DFT results

Formula & Space group & Theory & Result \\
\hline
MnGe2 & I4/mcm & PBE & largest site-resolved magnetic moment 1.75 Bohr magnetons; magnetic polarization J 0.42 T; Fermi-level spin polarization magnitude 14 %; ferromagnetic stabilization energy relative to the lowest competing magnetic order 25 meV per magnetic atom \\
ZnPt$_3$Zr$_2$ & R-3m, no. 166 & r2SCAN & ΔH$_f$ -0.86 eV atom⁻¹ \\
VOF3 & I-4 & r2SCAN & magnetization M 0.00 μ_B/atom \\
BiMgO2Cl & P21/m & HSE06 & computed direct band gap 5.15 eV \\